First-principles data

Compound  Symmetry  System  Method  Remark  Quadrupole coupling eQVzz/h of ¹⁷O [MHz]  Net spin on the atom (in its Voronoi cell) [electrons]
monoclinic HfO2  P21/c  Mg on Hf's site next to W on Hf's site, charge +1, spin 1/2, about C1 symmetry, nucleus: O with 1 Mg at 2.16 Å and 2 Hf at 2.17 to 2.24 Å, with the most spin  r2SCAN on HSE06 geometries  this charge is never the stable one  -13.7  0.795
α-Al₂O₃  -  Pt_Al, charge 0, spin 1/2, about C1 symmetry, nucleus: O with 3 Al at 1.84 to 1.99 Å and 1 Pt at 2.00 Å, 2.0 Å from the atom with the most spin, mean of 2 alike  r2SCAN on HSE06 geometries  -  -5.05  0.014
ordered Hf₀.₅Zr₀.₅O₂  Pc, monoclinic  Ta_Hf-La_Zr complex, polar orthorhombic phase, Hf and Zr in alternate (001) planes, charge +1, spin 1/2, about C1 symmetry, nucleus: O with 2 Zr at 2.03 to 2.18 Å and 1 Hf at 2.13 Å, 4.56 Å from the atom with the most spin  r2SCAN on HSE06 geometries  a lower, rearranged state exists  1.16  0.025